Calculated properties

r2SCAN with HSE06 band edges predicts that Al_Hf in ordered Hf0.5Zr0.5O2 (P21, monoclinic) (remark: further charges may be stable) has a transition level (1+/1-) above Ev of 1.16 eV and a transition level (1+/1-) below Ec of 4.55 eV.
r2SCAN with HSE06 band edges predicts that F_i in cubic Y3KF10 has a donor level (1+/0) above Ev of 1.10 eV, a donor level (1+/0) below Ec of 8.06 eV, an acceptor level (0/1-) above Ev of 1.73 eV and an acceptor level (0/1-) below Ec of 7.43 eV.